Calculated properties

Task: estimate the PET-OMat-S (machine-learned potential) result for AgHgClBr (P3m1).
Answer: elastic stiffness constant C44 1.25 GPa, Poisson's ratio (Hill) 0.465, polycrystalline P-wave velocity 1.990 km/s, speed of sound (shear waves, polycrystal) 0.512 km/s and Debye temperature derived from elastic moduli 54.29 K

Task: estimate the DFT-r2SCAN result for YCrGe3 (P63/mmc).
Answer: calculated energy band gap 0.00 eV

Task: estimate the DFT-PBEsol result for Sb₂O₅ (P2₁/c) (remark: doubtful: this method may have relaxed the cell to another structure than the given one).
Answer: hole effective mass mh* harmonically averaged over directions 0.857 m₀

Task: estimate the rev-vdW-DF2 result for MoAsBr (P-6m2).
Answer: a 3.176 angstrom, c lattice constant 13.71 angstrom, theoretical density 6.952 g/cm3 and average distance from each atom to its closest neighbor 2.626 angstrom